Simulation summary

With r²SCAN+U+rVV10, we obtain for MnGeTeO6 (space group P21/c) an energy of formation of -1.57 eV per atom.

Calculations on BaLa5Ga3 (space group No. 193) with r2SCAN meta-GGA yield an energy of formation of -0.32 eV per atom.